First-principles data

| compound | space group | system | theory | remark | result |
|---|---|---|---|---|---|
| clean p(2×2)-reconstructed Si(100) surface with asymmetric (buckled) dimers after uptake of 10.2 F atoms/nm² | - | removal of one surface atom as SiF2(g), lateral cell area of 1.18 nm² | r2SCAN+rVV10 | not checked against measurements; a rebuilt layer, which a real surface needn't reach; an upper bound | E_rem, lowest value among the sites found, any ligands sourced from the surface 3.21 eV |
| gas-phase ion-pair formation e⁻ + SiH2(SMe) → SiH(SMe)⁺ + H⁻ + e⁻ | - | - | ωB97M-V//ωB97X-D3(BJ) | not checked against measurements | thermochemical threshold at 0 K 9.87 eV |
| atomic N adsorbed on Si-terminated TiSi(210) (axes b < c < a) | - | - | rev-vdW-DF2 | this method missed its lab check | formation energy relative to NH3(g) and H2(g) -0.37 eV |
| Ru | No. 194 | Ru-site Sn at the energy barrier top for 1/3[-12-10] shear on (10-10) | RPBE on r2SCAN geometries | not checked against measurements | segregation energy at the site closest to the fault plane (negative = bound) -0.700 eV; minimum segregation energy among sites near the fault, negative if attractive -0.693 eV |
| aqueous cleavage of the Ga-O bond of Ga(OH)2(H2O)-OSi(OH)3 (a cluster model of a silicate of Ga) by water | - | 3 extra explicit H2O, pure water, hydrolysis reaction | ωB97M-V/C-PCM//B3LYP-D4 | this method missed its lab check; includes the metal's uptake of water; the metal may hold too few waters; forms with a further bridge, which can be much lower, were left out | Gibbs free energy of association of the separated reactants into the reactant complex at 25 °C -16.9 kJ mol⁻¹; ΔG(separated reactants → product complex) at 25 °C 5.6 kJ mol⁻¹ |
| a-InGaZnO (In:Ga:Zn = 2:1:1) | - | O atom (bonded to 3 In and 1 Ga; 3.33 Å from the defect) at an O vacancy holding two H (charge 0; as two H on metals; the missing O was bonded to 3 In and 1 Zn; nearest metals In at 2.0 Å, In at 2.2 Å, In at 2.3 Å, Zn at 3.1 Å and Ga at 3.6 Å) | r²SCAN | such values missed their lab check; a learned potential made the glass | ¹⁷O quadrupole coupling C_Q (eQV_zz/h) -2.62 MHz; quadrupolar asymmetry 0.49 |
| InGaZnO4 in a low-density amorphous state at 4.75 g/cm³ | - | Ga atom (bonded to 4 O; 3.48 Å from the defect) at interstitial H (charge -1; as a hydroxyl; nearest metals Zn at 2.4 Å, In at 2.6 Å, In at 2.6 Å, In at 2.9 Å and Zn at 3.2 Å) | r²SCAN | such values missed their lab check; a learned potential made the glass; it may ionize in a larger cell; metals trap two of the electrons, and in HSE06 such forms are almost never as stable as charge +1 | ⁷¹Ga quadrupolar coupling constant C_Q 7.4 MHz; quadrupolar asymmetry 0.72 |
| free-standing (010) slab of antipolar orthorhombic (Pbca) Hf0.5Zr0.5O2 with 6 cation layers | - | indices based on a 10.0 × 5.2 × 5.1 Å unit cell, layered Hf/Zr ordering, 5 adsorbed H2O per face, 51 Å² surface cell | one-shot HSE06 on r2SCAN+rVV10 orbitals and geometries | not checked against measurements; some molecules are loosely bound and turn easily; sensitive to the arrangement of H; the k-mesh can miss a band edge | ionization energy of the surface with the higher vacuum level 6.85 eV; ionisation energy I measured to the lower of the slab's two vacuum levels 6.65 eV; electron affinity (EA) at the higher-vacuum-level face 1.12 eV; lower-vacuum-level-side electron affinity 0.92 eV; computed energy gap (counting any surface states) 5.7 eV |
| N-terminated (10-11) surface of ε-phase TaN with a layer of adsorbed Br atoms | - | simulation cell of 1.12 nm² in the surface plane | RPBE//rev-vdW-DF2 | not checked against measurements; the surface itself rearranges | adlayer formation energy per adsorbate at 8.9/nm², with gas-phase Br2 as the reference state -1.32 eV; adlayer formation energy per adsorbate at 10.7/nm², with gas-phase Br2 as the reference state -0.93 eV |
| Pb2ZrTiO6 | R3m | W on Pb's site, on the 3a site with 9 O neighbours at a mean 2.77 Å | DD-RSH-CAM | - | shortest W–O separation, defect charge 0 2.05 Å; displacement of W from the lattice site in charge state 0 1.19 Å; shortest W–O separation, defect charge -3 2.09 Å; displacement of W from the lattice site in charge state -3 1.42 Å; shortest W–O separation, defect charge -4 2.09 Å; displacement of W from the lattice site in charge state -4 1.50 Å |
| two-atom system of uncharged Mg and Nb in free space | - | b = 0 trajectory on the lowest electronic state found, as a function of relative translational energy | scalar-relativistic CCSD(T) | not checked against measurements; less sure, as one determinant describes the pair poorly | classical turning point at 300 eV 0.719 Å |
| amorphous HfO2 with 6.7 OH/nm² | - | (2,4-dimethylpentadienyl)(ethylcyclopentadienyl)ruthenium adsorbed, lateral cell area: 1.19 nm² | r2SCAN+rVV10 | one patch of a glass that a learned potential made | change in surface dipole moment per simulation cell upon adsorption (positive when its positive end faces outward) 0.26 e Å; ZPVE contribution to the adsorption energy 0.04 eV; entropy change upon adsorption within the harmonic approximation, T = 250 °C, p = 1 bar -193 J/(mol K) |
| substitutional W on an Ga site with added H near the amorphous HfO2/amorphous InGa3Zn2O8 interface | - | at a depth of 1.5 Å in amorphous InGa3Zn2O8 from interface 1 | HSE | one site in one model | M_tot (spin) for charge state +1 1 μ_B; maximum on-site spin moment from Hirshfeld partitioning, on W, charge state +1 0.75 μ_B |
| Co(0001) with 1.2×10¹⁴ Cl/cm² on its terrace | - | etch step *CoCl + *Cl → CoCl2(g) (the Co is an adatom, and takes Cl from the terrace), lateral cell area of 0.84 nm² | r2SCAN+rVV10 | not checked against measurements | reaction energy with the products still adsorbed 0.10 eV |
| C11b MoSi2 (112)[1-10] symmetric tilt GB with Al on Mo sites | - | solute concentration per unit boundary area: 1.22 nm⁻² | PBEsol + Landauer transport | the same calculation in r2SCAN missed its lab check on pure metals' clean boundaries; may not be converged; sensitive to the cell, as the crystal has few channels | excess specific resistance relative to the clean boundary -4.7 fΩ m²; AR 8.96 fΩ m²; mean electron reflection probability 56.4 %; Landauer conductance divided by cross-sectional area 0.06293 ×10¹⁵ S/m² |
| a-InGaZnO (In:Ga:Zn = 5:1:6) | - | O atom (neighbours Zn at 1.93 Å (which has 5 O), In at 2.16 Å (6 O), In at 2.22 Å (6 O), In at 2.41 Å (6 O)), undefected host, quenched structure no. 4, broadening width 1 eV, energies corrected to reproduce the experimental peak in ZnO | LAK with a full core hole on r2SCAN geometries | such values missed their lab check; a learned potential made the glass | photon energy at which the O K-edge absorption cross section first reaches 0.25 Mb 531.55 eV; O K-edge XAS intensity-weighted average energy (IWAE, 528–548 eV) 538.28 eV; oxygen K-edge absorption peak energy (1st of 2 peaks) 533.5 eV; energy of the 2nd of 2 maxima in the oxygen K-edge X-ray absorption spectrum 538.4 eV |